intermetallic Ag$_5$Cu$_4$ (space group #164) | DFT-PBEsol | density of states N(E) averaged over approximately E$_F$ ± 0.4 eV 0.287 states/eV per atom
glaserite-type K$_3$NaMo$_2$O$_8$ (space group #164), neutral missing O atom ($\mathrm{v_{O}}$) (2-fold site), 42-atom cell, from the pure elements | MS0 (remark: doubtful: it includes the strain energy of another functional's geometry) | defect formation enthalpy ΔH$_f$ 4.9 eV
Sc$_2$InN$_3$ (scandium indium nitride) (space group #47), neutral missing Sc atom ($\mathrm{v_{Sc}}$) (site 2 of 3), 48-atom cell | DD-PBE0 | calculated largest eigenvalue gap in the neighborhood of the Fermi level 1.488 eV | calculated gap between the highest occupied and lowest unoccupied levels 0.000 eV | largest atomic spin magnetic moment 0.373 μB
Pb2CdS3 (space group Imm2), (100) surface, 4.2 Å film | HISS | ionization energy 5.9 eV